Calculated properties

Calculations on La2Sn5 (space group No. 65) (r²SCAN geometry, a < c < b setting) with r2SCAN + Boltzmann transport with a constant relaxation time (remark: this method missed its lab check on Hall coefficients for a constant mean free path; a component's sign depends on the scattering that is assumed; so anisotropic that a polycrystal's value can lie far from the mean) yield an ordinary low-field Hall coefficient RH for B ∥ a at 295 K (negative for electrons) of -0.118 ×10⁻¹⁰ m³/C, an ordinary RH at 295 K (H ∥ b, low-field limit, negative if electron-like) of -1.58 ×10⁻¹⁰ m³/C, a low-field ordinary Hall coeff. (295 K, B ∥ c, n-type negative) of 6.87 ×10⁻¹⁰ m³/C and a direction-averaged ordinary low-field Hall coefficient RH at 295 K (negative for electrons) of 1.72 ×10⁻¹⁰ m³/C. Calculations on Os2B3 (space group No. 194) (r²SCAN geometry) with LAK + Boltzmann transport with a constant mean free path (remark: the same calculation in r2SCAN missed its lab check) yield an ordinary low-field Hall coefficient RH for B ∥ a at 295 K (negative for electrons) of 5.71 ×10⁻¹⁰ m³/C, a low-field ordinary Hall coeff. (295 K, B ∥ c, n-type negative) of -1.95 ×10⁻¹⁰ m³/C and a direction-averaged ordinary low-field Hall coefficient RH at 295 K (negative for electrons) of 3.16 ×10⁻¹⁰ m³/C. Calculations on YNiGa4 (space group Cmcm) (r2SCAN structure, axes a < c < b) with LAK + Boltzmann transport with a constant relaxation time (remark: the same calculation in r2SCAN missed its lab check on Hall coefficients for a constant mean free path) yield an ordinary low-field Hall coefficient RH for B ∥ a at 295 K (negative for electrons) of 1.98 ×10⁻¹⁰ m³/C, an ordinary RH at 295 K (H ∥ b, low-field limit, negative if electron-like) of 2.00 ×10⁻¹⁰ m³/C, a low-field ordinary Hall coeff. (295 K, B ∥ c, n-type negative) of 2.46 ×10⁻¹⁰ m³/C and a direction-averaged ordinary low-field Hall coefficient RH at 295 K (negative for electrons) of 2.15 ×10⁻¹⁰ m³/C. Calculations on LiRh2Si2 (space group No. 127) (r²SCAN geometry) with r2SCAN + Boltzmann transport with a constant relaxation time (remark: this method missed its lab check on Hall coefficients for a constant mean free path; the mean Hall coefficient's sign depends on the scattering that is assumed) yield an ordinary low-field Hall coefficient RH for B ∥ a at 295 K (negative for electrons) of 0.632 ×10⁻¹⁰ m³/C, a low-field ordinary Hall coeff. (295 K, B ∥ c, n-type negative) of -6.34 ×10⁻¹⁰ m³/C and a direction-averaged ordinary low-field Hall coefficient RH at 295 K (negative for electrons) of -1.69 ×10⁻¹⁰ m³/C. With PBEsol + Boltzmann transport with a constant mean free path, we obtain for LaRh3Si2 (space group P6/mmm) (r2SCAN structure) (remark: the same calculation in r2SCAN missed its lab check; so anisotropic that a polycrystal's value can lie far from the mean) an ordinary low-field Hall coefficient RH for B ∥ a at 295 K (negative for electrons) of 4.16 ×10⁻¹⁰ m³/C, a low-field ordinary Hall coeff. (295 K, B ∥ c, n-type negative) of -10.4 ×10⁻¹⁰ m³/C and a direction-averaged ordinary low-field Hall coefficient RH at 295 K (negative for electrons) of -0.692 ×10⁻¹⁰ m³/C. Calculations on Lu2Ni2In (space group Cmmm) (r2SCAN structure, axes c < a < b) with HSE06 + Boltzmann transport with a constant relaxation time (remark: the same calculation in r2SCAN missed its lab check on Hall coefficients for a constant mean free path; a component's sign depends on the scattering that is assumed; so anisotropic that a polycrystal's value can lie far from the mean) yield an ordinary low-field Hall coefficient RH for B ∥ a at 295 K (negative for electrons) of -3.77 ×10⁻¹⁰ m³/C, an ordinary RH at 295 K (H ∥ b, low-field limit, negative if electron-like) of -0.684 ×10⁻¹⁰ m³/C, a low-field ordinary Hall coeff. (295 K, B ∥ c, n-type negative) of -0.924 ×10⁻¹⁰ m³/C and a direction-averaged ordinary low-field Hall coefficient RH at 295 K (negative for electrons) of -1.79 ×10⁻¹⁰ m³/C. Calculations on B2 LaMg (space group Pm-3m) with RPBE + Boltzmann transport with electron-phonon scattering (remark: the same calculation in r2SCAN missed its lab check on Hall coefficients for a constant mean free path) yield a low-field ordinary Hall constant at 295 K (positive if hole-like) of -1.79 ×10⁻¹⁰ m³/C and a 295 K carrier Hall mobility (phonon scattering only) of 3.5 cm² V⁻¹ s⁻¹. Calculations on Pt5ZnAs (space group No. 123) (r²SCAN geometry) with LAK + Boltzmann transport with a constant relaxation time (remark: the same calculation in r2SCAN missed its lab check on Hall coefficients for a constant mean free path) yield an ordinary low-field Hall coefficient RH for B ∥ a at 295 K (negative for electrons) of 3.68 ×10⁻¹⁰ m³/C, a low-field ordinary Hall coeff. (295 K, B ∥ c, n-type negative) of 2.59 ×10⁻¹⁰ m³/C and a direction-averaged ordinary low-field Hall coefficient RH at 295 K (negative for electrons) of 3.31 ×10⁻¹⁰ m³/C.